Computed values

| crystal | symmetry | functional | remark | ω_max(Γ) [cm^-1] |
|---|---|---|---|---|
| SnSi3 | P3m1 | PBEsol | without LO-TO splitting | 457 |